Computed values

| formula | space group | method | formation energy [eV per atom] |
|---|---|---|---|
| orthorhombic Nb7VO20 | No. 71 | DFT (r2SCAN) | -2.83 |